{"formula": "InAl4P4N", "sg": "Imm2", "xc": "hybrid DFT (HSE06)", "computed band gap [eV]": 1.77}